Computed values

At the PBEsol level, Ni6Ge2Si [P-62m] shows a volume per atom of 11.3 Å³ per atom.
According to HSE06+D3, CaS2O6 [R3] has a volume per atom of 17.2 Å³ per atom.
At the PET-MAD-S 1.6 (machine-learned potential) level, Nb6AgHg3 [#38] shows a volume per atom of 18.8 Å³ per atom.
At the MACE-MPA-0 (machine-learned potential) level, Y3Se2S2 [#12] shows a volume per atom of 25.9 Å³ per atom.
At the r2SCAN+D3(BJ) level, AgCuS6 [C2/m] shows a volume per atom of 20.9 Å³ per atom.
According to HSE06, Mg2ZnCdS4 [#8] has a volume per atom of 22.6 Å³ per atom.
According to r2SCAN, Ag5Au2 [C2/m] has a volume per atom of 17.4 Å³ per atom.
At the r2SCAN level, La5Ga2 [#72] shows a volume per atom of 30.4 Å³ per atom.
According to PBEsol, HgGa2Se2Te2 [#5] has a volume per atom of 28.5 Å³ per atom.
According to PET-OMat-S (machine-learned potential), Sc4NS [C2/m] has a volume per atom of 18.5 Å³ per atom.
At the PBEsol level, LaBi2Sn3O6Br3 [#8] shows a volume per atom of 19.2 Å³ per atom.
According to HSE06, Rb2TlCl5 [I4mm] has a volume per atom of 35.7 Å³ per atom.
At the MACE-MPA-0 (machine-learned potential) level, Au5Zn2Ga2 [C2/m] shows a volume per atom of 18.3 Å³ per atom.
According to rev-vdW-DF2, BeTlSbCl6 [#143] has a volume per atom of 28.1 Å³ per atom.
According to PET-MAD-S 1.6 (machine-learned potential), Hg5S2Se2Te [#119] has a volume per atom of 29.3 Å³ per atom.
According to PET-OMat-S+D3(BJ) (machine-learned potential), CsRbTlSb [#44] (remark: doubtful: it relaxed to a cell whose proportions differ from the given one's by over 8%) has a volume per atom of 41.7 Å³ per atom.